r2SCAN meta-GGA predicts that YNiIr2B in #123 has an interband ε2 (3 eV) of 14 and an interband ε2 (5 eV) of 9.8.

r2SCAN meta-GGA predicts that Au2GeP2 in C2/m has an interband ε2 (3 eV) of 15 and an interband ε2 (5 eV) of 11.

r²SCAN+rVV10 gives B2 thorium monotelluride an interband ε2 (0.5 eV) of 37, an interband ε2 (0.75 eV) of 25, an interband ε2 (1 eV) of 20, an interband ε2 (1.25 eV) of 20, an interband ε2 (1.5 eV) of 19 and an interband ε2 (2 eV) of 11.

r2SCAN meta-GGA gives Ba2CuGa3Sn4 in P-4m2 an interband ε2 (0.5 eV) of 45, an interband ε2 (0.75 eV) of 28, an interband ε2 (1 eV) of 18, an interband ε2 (1.25 eV) of 18, an interband ε2 (1.5 eV) of 24 and an interband ε2 (2 eV) of 24.